{"formula": "In2O3", "sg": "Pnma", "case": "electron carriers", "xc": "r2SCAN + spin-orbit coupling", "remark": "The undoped crystal's own electrons and holes change the coefficient by 10 μV/K or more up to 10¹⁸ per cm³ at 900 K, and the second set's often at heavier doping and lower temperature too. Those values hang on the gap, and on giving electrons and holes the same relaxation time. r2SCAN usually makes a gap too narrow. HSE06 gives these bands a gap of 1.68 eV", "S (300 K, doping 1e+18 cm⁻³) [uV/K]": -250, "S (300 K, doping 1e+19 cm⁻³) [uV/K]": -92, "S (300 K, doping 1e+20 cm⁻³) [uV/K]": -25}
{"formula": "Ag2CdSiTe2Se2", "sg": "C2", "case": "electron carriers", "xc": "r2SCAN + spin-orbit coupling", "remark": "The undoped crystal's own electrons and holes change the coefficient by 10 μV/K or more up to 10¹⁸ per cm³ at 900 K, and the second set's often at heavier doping and lower temperature too. Those values hang on the gap, and on giving electrons and holes the same relaxation time. r2SCAN usually makes a gap too narrow. HSE06 gives these bands a gap of 1.18 eV", "S (300 K, doping 1e+18 cm⁻³) [uV/K]": -224, "S (300 K, doping 1e+19 cm⁻³) [uV/K]": -78, "S (300 K, doping 1e+20 cm⁻³) [uV/K]": -29}
{"formula": "4H-SnSe2", "sg": "P6_3mc", "case": "p-type transport", "xc": "HSE06 + spin-orbit coupling", "S (300 K, doping 1e+18 cm⁻³) [uV/K]": 603, "S (300 K, doping 1e+19 cm⁻³) [uV/K]": 405, "S (300 K, doping 1e+20 cm⁻³) [uV/K]": 216, "S (300 K, doping 1e+21 cm⁻³) [uV/K]": 74}
{"formula": "kiddcreekite (Cu6SnWS8)", "case": "electron carriers", "xc": "HSE06 + spin-orbit coupling", "S (300 K, doping 1e+18 cm⁻³) [uV/K]": -316, "S (300 K, doping 1e+19 cm⁻³) [uV/K]": -140, "S (300 K, doping 1e+20 cm⁻³) [uV/K]": -51, "S (300 K, doping 1e+21 cm⁻³) [uV/K]": -61}
{"formula": "AgOCN", "sg": "P2_1/m", "case": "electron carriers", "xc": "r2SCAN + spin-orbit coupling", "S (300 K, doping 1e+18 cm⁻³) [uV/K]": -581, "S (300 K, doping 1e+19 cm⁻³) [uV/K]": -384, "S (300 K, doping 1e+20 cm⁻³) [uV/K]": -199, "S (300 K, doping 1e+21 cm⁻³) [uV/K]": -73}
{"formula": "Sr2Pt3O8", "sg": "C2/m", "case": "electrons", "xc": "HSE06 + spin-orbit coupling", "S (300 K, doping 1e+18 cm⁻³) [uV/K]": -668, "S (300 K, doping 1e+19 cm⁻³) [uV/K]": -470, "S (300 K, doping 1e+20 cm⁻³) [uV/K]": -274, "S (300 K, doping 1e+21 cm⁻³) [uV/K]": -96}
{"formula": "Cu2InBSe4", "sg": "I-4", "case": "electrons", "xc": "r2SCAN + spin-orbit coupling", "S (300 K, doping 1e+18 cm⁻³) [uV/K]": -226, "S (300 K, doping 1e+19 cm⁻³) [uV/K]": -79, "S (300 K, doping 1e+20 cm⁻³) [uV/K]": -29}
{"formula": "C6H3Li2N3O7", "sg": "P21", "case": "holes", "xc": "HSE06 + spin-orbit coupling", "remark": "The holes are so heavy that they may hop rather than move in bands, which the calculation assumes", "S (300 K, doping 1e+18 cm⁻³) [uV/K]": 722, "S (300 K, doping 1e+19 cm⁻³) [uV/K]": 524, "S (300 K, doping 1e+20 cm⁻³) [uV/K]": 327, "S (300 K, doping 1e+21 cm⁻³) [uV/K]": 135}
{"formula": "Ag2TeSe", "sg": "Cm", "case": "electrons", "xc": "r2SCAN + spin-orbit coupling", "remark": "The undoped crystal's own electrons and holes change the coefficient by 10 μV/K or more up to 10²¹ per cm³ at 300 K, up to 10²¹ at 600 K and up to 10²¹ at 900 K, and the second set's often at heavier doping and lower temperature too. Those values hang on the overlap, and on giving electrons and holes the same relaxation time. r2SCAN can close a real gap. HSE06 gives these bands no gap", "S (300 K, doping 1e+18 cm⁻³) [uV/K]": -10, "S (300 K, doping 1e+19 cm⁻³) [uV/K]": -10, "S (300 K, doping 1e+20 cm⁻³) [uV/K]": -10, "S (300 K, doping 1e+21 cm⁻³) [uV/K]": -10}
{"formula": "chalcopyrite AgAlTe2", "case": "electron carriers", "xc": "r2SCAN + spin-orbit coupling", "S (300 K, doping 1e+18 cm⁻³) [uV/K]": -247, "S (300 K, doping 1e+19 cm⁻³) [uV/K]": -90, "S (300 K, doping 1e+20 cm⁻³) [uV/K]": -29}
{"formula": "MgCuAs", "sg": "P4/nmm", "case": "electron carriers", "xc": "HSE06 + spin-orbit coupling", "S (300 K, doping 1e+18 cm⁻³) [uV/K]": -295, "S (300 K, doping 1e+19 cm⁻³) [uV/K]": -251, "S (300 K, doping 1e+20 cm⁻³) [uV/K]": -88, "S (300 K, doping 1e+21 cm⁻³) [uV/K]": -27}
{"formula": "CaP3", "sg": "P-1", "case": "electron carriers", "xc": "r2SCAN + spin-orbit coupling", "remark": "The undoped crystal's own electrons and holes change the coefficient by 10 μV/K or more up to 10¹⁹ per cm³ at 300 K, up to 10¹⁹ at 600 K and up to 10²⁰ at 900 K, and the second set's often at heavier doping and lower temperature too. Those values hang on the gap, and on giving electrons and holes the same relaxation time. r2SCAN usually makes a gap too narrow. HSE06 gives these bands a gap of 0.33 eV", "S (300 K, doping 1e+18 cm⁻³) [uV/K]": -12, "S (300 K, doping 1e+19 cm⁻³) [uV/K]": -90, "S (300 K, doping 1e+20 cm⁻³) [uV/K]": -37}